Simulation summary

formula	space group	theory	calculated minimum vertical gap between the valence and conduction bands [eV]
Cu2ZnSnTe2Se2	P1	HSE06	0.76